Calculated properties

Cd₂ZnSe₃ (space group No. 44) by r²SCAN → ΔE for the lowest-energy site swap of two unlike atoms 0.03 eV
Ag₂BeSnSe₄ (space group No. 82) by r²SCAN → ΔE for the lowest-energy site swap of two unlike atoms 0.87 eV
γ2-Mn5Al8 (space group R3m) by r²SCAN → ΔE for the lowest-energy site swap of two unlike atoms -1.41 eV
RaAg (space group No. 194) by r2SCAN+rVV10 (remark: another defect is cheaper) → ΔE for the lowest-energy site swap of two unlike atoms 2.88 eV
BiSbTe₃ (space group No. 160) by r2SCAN+rVV10 → ΔE for the lowest-energy site swap of two unlike atoms -0.03 eV
orthorhombic AgInS₂ by r2SCAN+rVV10 → ΔE for the lowest-energy site swap of two unlike atoms 1.17 eV
TaV₃Se₈ (space group No. 187) by r2SCAN+rVV10 → ΔE for the lowest-energy site swap of two unlike atoms -0.28 eV
Pt₇Ge (space group No. 225) by r²SCAN → ΔE for the lowest-energy site swap of two unlike atoms 0.57 eV
Cu₂CdGeTe₂S₂ (space group No. 5) by r2SCAN+rVV10 → ΔE for the lowest-energy site swap of two unlike atoms 0.28 eV
BaCaBi (space group I4/mmm) by r2SCAN+rVV10 → ΔE for the lowest-energy site swap of two unlike atoms 1.04 eV
Y₆UO₁₂ (space group No. 148) by r²SCAN → ΔE for the lowest-energy site swap of two unlike atoms 1.55 eV
Y₂CuSe (space group No. 63) by r²SCAN (remark: another defect is cheaper) → ΔE for the lowest-energy site swap of two unlike atoms 3.47 eV
PbCu2Te3 (space group Imm2) by r2SCAN+rVV10 → ΔE for the lowest-energy site swap of two unlike atoms 0.32 eV
AgZnGaSe₃ (space group No. 122), elements: metals by HSE → ΔE for the lowest-energy site swap of two unlike atoms 0.12 eV
NdMn₂Si₂ (space group No. 139) by r²SCAN → ΔE for the lowest-energy site swap of two unlike atoms 2.25 eV
GdTiSbO₆ (space group No. 33), elements: metals by r²SCAN → ΔE for the lowest-energy site swap of two unlike atoms 0.13 eV
Y2Te5 (space group Cmcm), elements: metals by GGA-PBEsol → ΔE for the lowest-energy site swap of two unlike atoms 1.55 eV
Mn2Fe3 (space group C2/c) by r²SCAN → ΔE for the lowest-energy site swap of two unlike atoms -0.09 eV
AgMg2GaS4 (space group I-42m) by r2SCAN+rVV10 → ΔE for the lowest-energy site swap of two unlike atoms 0.52 eV
Hf₄NiBi₂ (space group No. 140) by r²SCAN → ΔE for the lowest-energy site swap of two unlike atoms 1.89 eV
Na2AgAs2 (space group C2/m) by r²SCAN → ΔE for the lowest-energy site swap of two unlike atoms 0.86 eV
Fe₅Sn (space group No. 65), elements: metals by r²SCAN → ΔE for the lowest-energy site swap of two unlike atoms 0.18 eV
BaMg₂Bi₂ (space group No. 164) by r²SCAN (remark: another defect is cheaper) → ΔE for the lowest-energy site swap of two unlike atoms 2.89 eV
Sn₃Te₄ (space group No. 166) by r²SCAN → ΔE for the lowest-energy site swap of two unlike atoms 1.14 eV